First-principles data

optB88-vdW gives a nanosheet of HfZrS₄ (C2/m) (2L) an ionization energy of 6.70 eV.
DFT (PBE) predicts that a thin (010)-oriented layer of YScInN₃ (slab thickness of about 7 Å, indexed in the ordered cell, Y atoms nearest the surface replaced with La) has an ionization energy of 3.33 eV.
DFT (r2SCAN) gives La₂SSe₂ (11-20) (P-6m2) (thickness t = 9.3 Å) an ionization energy of 4.06 eV.
PBE+D3(BJ) gives the (001) surface of rutile GeO2 (P42/mnm) (11.6 Å film) an ionization energy of 6.69 eV.
DFT (PBE) gives SnSi₅ (11-20) (P3m1) (4.0-Å-thick slab passivated with hydrogen) an ionization energy of 5.11 eV.
DFT (PBEsol) predicts that the (001) surface of rutile HfO2 (P42/mnm) (11.2 Å film) has an ionization energy of 5.48 eV.
DFT (LDA) predicts that a nanosheet of GeSb₂Se₄ (R3m) (1-layer) (remark: doubtful) has an ionization energy of 5.92 eV.
HSE06@PBE gives wurtzite magnesium telluride (11-20) (thickness t = 16.0 Å) an ionization energy of 6.33 eV.